Calculated properties

Calculations on (Na, Al)-codoped w-ZnO with Na on 4.17% and Al on 4.17% of cation sites (stress-free, one quasi-random Zn44Na2Al2O48 cell) with r²SCAN+rVV10 yield a mean Bader charge of Zn of 1.29 e, a mean Bader charge of Na of 0.85 e, a mean Bader charge of Al of 2.56 e and a mean Bader charge of O of -1.32 e.